{"compound": "Si on Ga's site with added H near the interface of Si3N4 on the polar faces of GaN", "system": "3.3 Å from the Si3N4/Ga-face GaN(0001) interface (interface 1), on the GaN side", "method": "HISS", "remark": "one site in one model; shallow levels aren't counted; the passivant doesn't stay bonded at the defect; its depth differs with its charge", "stable charge state at the VBM of GaN [e]": 2, "lowest-energy charge state with the Fermi level at the GaN CBM [e]": 0.00}